First-principles data

formula; case; functional; remark; electron binding energy of occupied level 7, numbered downward from the highest with degenerate levels taken together [eV]; electron binding energy of occupied level 8, numbered downward from the highest with degenerate levels taken together [eV]; electron binding energy of occupied level 9, numbered downward from the highest with degenerate levels taken together [eV]; electron binding energy of occupied level 10, numbered downward from the highest with degenerate levels taken together [eV]; electron binding energy of occupied level 11, numbered downward from the highest with degenerate levels taken together [eV]; electron binding energy of occupied level 12, numbered downward from the highest with degenerate levels taken together [eV]
gaseous Rh(acac)2; name: bis(acetylacetonato)rhodium; G0W0@ωB97X-D3(BJ)//ωB97X-D3(BJ); not checked against measurements; 9.7; 9.7; 10.6; 10.8; 11.6; 11.9